We ran the study of doping limits (r2SCAN, against HSE06's band edges) on BeCdGe2P4 in I-4 and found that its depth of the n-type pinning level below the bottom of the conduction band is 0.16 eV and its p-type Fermi-level pinning energy above the valence-band maximum is 0.25 eV.
We ran DD-r2SCANH with spin-orbit coupling on Zn3OF4 in Cmcm and found that its calculated electronic band gap is 7.07 eV.
When Cs3LiSi4 in Pnma is calculated with r²SCAN, the formation enthalpy is -0.19 eV per atom.
We ran QSGW on chalcopyrite MgSnP2 and found that its calculated electronic band gap is 2.51 eV.
When the Ba2PbCeO6(11-2) surface in No. 14 is calculated with r²SCAN, the E_vac − E_VBM is 5.73 eV.
We ran G0W0 from r2SCAN, with the vacuum from r2SCAN on the (11-20) surface of Ba2BiSbO6 in R-3 and found that its G0W0 ionization potential of the most stable surface is 6.02 eV and its EA (G0W0) is 2.75 eV.
We ran r²SCAN on SrLaAlO4 in P42/nmc and found that its magnetic moment per atom is 0.00 μB/atom.
We ran r²SCAN on Ru4Zn2Si3 in No. 166 and found that its mass per unit volume is 8.33 g/cm^3, its signed distance to the hull of all other phases (positive above) is 128 meV/atom, its cohesion energy is 5.07 eV per atom and its total DOS at the Fermi energy is 0.30 per eV per atom.
We ran r²SCAN on ScZrGe2 in No. 63 and found that its average volume per atom is 19.8 Å^3/atom.
When Y7Co6Al5 in No. 12 is calculated with r²SCAN, the highest magnetic moment on any atom is 1.27 μ_B, the spontaneous magnetization is 0.00 T, the absolute DOS spin polarization at EF is 0.00 % and the ferromagnetic stabilization energy relative to the lowest competing magnetic order is -21 meV per magnetic atom.
We ran r²SCAN on Th2CAs in No. 166 (element: C) and found that its mean screening shift of the C 1s core level is -1.52 eV.
We ran r²SCAN on Na2Tl5Ag3Mg2Hg2S14 in No. 4 and found that its average volume per atom is 25.9 Å^3/atom.
We ran r²SCAN on SrBe4O5 in No. 5 and found that its formation enthalpy is -2.96 eV per atom.
When K3Si2As3 in No. 8 (no spin) is calculated with r2SCAN+rVV10, the formation enthalpy is -0.42 eV per atom.
We ran HSE on GeSi4H2 in No. 156 and found that its calculated electronic band gap is 1.03 eV.
When Ba2Ti2Si3O12 in No. 198 is calculated with HSE, the calculated Eg^dir is 4.79 eV.
When InAsO4 in Pbcn is calculated with r2SCAN+rVV10, the shear modulus is 90 GPa and the E-modulus is 232 GPa.
When the Li2PtSi3(10-11) surface in No. 194 is calculated with r²SCAN, the work function Φ is 4.25 eV.
We ran r²SCAN on SiNF in No. 29 and found that its magnetic moment per atom is 0.00 μB/atom.
When a neutral cadmium vacancy in BaCd4Al12Se9S12 in No. 42 is calculated with r2SCAN+rVV10, the change in total cell magnetization due to one vacancy is 0.00 μ_B.
When HfZnGaAl in No. 47 is calculated with r²SCAN, the mass per unit volume is 8.73 g/cm^3, the signed distance to the hull of all other phases (positive above) is 2 meV/atom, the cohesion energy is 3.99 eV per atom and the total DOS at the Fermi energy is 0.22 per eV per atom.
When the (102) surface of ZnAl2SiAs4 in I-42m (slab: large) is calculated with the study of adsorption in HSE06 (starting from r2SCAN's structures), the DFT-HSE06 adsorption energy of atomic hydrogen is -0.21 eV.
We ran r²SCAN on ScHfAu4 in No. 65 and found that its formation enthalpy is -0.77 eV per atom.
When the SbSeBr(201) surface in No. 11 is calculated with r2SCAN+D4, the surface energy σ is 0.18 J m-2.
When the Rb7Ce4GdS12(10-1) surface in No. 10 is calculated with r²SCAN, the surface energy σ is 0.35 J m-2.
We ran r2SCAN+rVV10 on AgCuMgSiTe3Se in No. 1 and found that its shear modulus is 18 GPa and its E-modulus is 48 GPa.
We ran r²SCAN on the Ta6WFe6(0001) surface in No. 166 (remark: on the Ta side of (0001), next to Ta and W) and found that its r2SCAN energy of CH4 fragments coadsorbed on neighboring sites is -0.92 eV.
We ran r2SCAN+rVV10 on ordered Sn0.1Si0.9 in No. 4 and found that its formation enthalpy is 0.05 eV per atom.
When ordered Na0.4Li1.6O in No. 12 is calculated with r²SCAN, the average volume per atom is 9.4 Å^3/atom.
We ran r²SCAN on TiGe3O8 in P21/c and found that its formation enthalpy is -2.17 eV per atom.
We ran r2SCAN+rVV10 on Sr4LaAsSe4 in P42/m and found that its mass per unit volume is 4.83 g/cm^3, its signed distance to the hull of all other phases (positive above) is 18 meV/atom and its cohesion energy is 4.85 eV per atom.
When CsVF6 in No. 148 is calculated with HSE, the calculated electronic band gap is 5.20 eV.